Calculated properties

r2SCAN+rVV10 gives monoclinic AgBaBiSe3 (P21/m) a NN Ag–Se separation of 2.73 Å, a NN Bi–Se separation of 2.90 Å and a NN Ba–Se separation of 3.29 Å.

r2SCAN+rVV10 predicts that rhombohedral cadmium bromide (R-3m) has a conduction-band effective mass parallel to the ab plane of 0.28 mₑ and an electron effective mass along c of 0.31 mₑ.

r2SCAN+U gives CaNi2O4 (P-1) a Vzz(Ca) of -4.32 ×10²¹ V/m², an EFG asymmetry (Ca) of 0.25, a magnitude of the Ca quadrupole coupling constant of 4.26 MHz, a Ca NQR frequency ν_NQR (highest line) of 0.908 MHz, a Vzz(Ni) of -2.58 ×10²¹ V/m² and an EFG asymmetry (Ni) of 0.75.

HSE06 gives monoclinic CH6LiN5O5 (P21/c) a theoretical band-gap energy of 4.71 eV.

HSE06 predicts that monoclinic InS4Sb (P2/m) has a theoretical band-gap energy of 1.12 eV.

r2SCAN predicts that Ba2SrZr2O7 (I4/mmm) has a bulk modulus K of 131 GPa.

r2SCAN+U gives Rb3PuO4 (P2/c) an occupation n_2p per O atom of 4.9 and an O 2p-band center vs. VBM (occupied states) of -2.10 eV.

HSE06 gives monoclinic Cu2Li2NpS4 (C2/m) a theoretical band-gap energy of 1.70 eV.

r2SCAN gives tetragonal Ag4Ba2BiSn3 (P-4m2) a bulk modulus K of 53 GPa.

r2SCAN+rVV10 predicts that orthorhombic Br2CeKTe (Cmcm) has an energy above the ground-state hull of 69 meV/atom, a cohesive energy (E_coh) of 4.06 eV per atom, a crystal density of 4.18 g/cm^3 and a formation energy with SOC of -1.903 eV per atom.

r2SCAN+U+rVV10 gives tetragonal Br4Cl2NiRb2 (I4/mmm) a R(450 nm) of 16 %, a R(550 nm) of 12 %, a R(633 nm) of 6 % and a R(650 nm) of 5 %.

r2SCAN predicts that orthorhombic AlIn2Sn3Y2 (Pmmm) has an interband contribution to ε2 at 0.5 eV of 109, an interband contribution to ε2 at 0.75 eV of 62, an interband contribution to ε2 at 1 eV of 44, an interband contribution to ε2 at 1.25 eV of 31, an interband contribution to ε2 at 1.5 eV of 28 and an interband contribution to ε2 at 2 eV of 23.

r2SCAN gives Y3Mg3Pt2Al (P-62m) an average Y Bader charge of 1.62 e, an average Mg Bader charge of 1.38 e, an average Pt Bader charge of -2.97 e and an average Al Bader charge of -3.06 e.

r2SCAN+rVV10 predicts that monoclinic Bi3La6Sb2Te (C2/m) has an electronic density of states at the Fermi level N(EF) of 0.24 per eV per atom.

r2SCAN predicts that LaLuO2 (R-3m) (remark: metallic, and in good metals electrons carry most of the heat) has a Wiedemann–Franz estimate of the electron thermal conductivity in PBEsol at 300 K of 49 W/m-K, a Pugh's ratio B/G of 1.35, a longitudinal wave speed cL of 5.20 km s⁻¹, a transverse acoustic velocity of 3.18 km s⁻¹, a mean acoustic wave velocity of 3.51 km s⁻¹, a Debye temperature (ΘD) of 423 K and a minimum lattice thermal conductivity of 1.1 W/m-K.

HSE06 gives Sr3MnSnO7 (I4mm) a maximum absolute local magnetic moment on Mn (atomic-sphere integration) of 2.61 μ_B.